First-principles data

Compound & Space group & Functional & Remark & Energy of mixing from Ge2Si7C3 and Sn2Si7C3 in the Cm structure [meV/atom] \\
\hline
monoclinic SnGeSi$_7$C$_3$ & Cm, no. 8 & HSE06 & doubtful: it includes the strain energy of another functional's geometry & 46.17 \\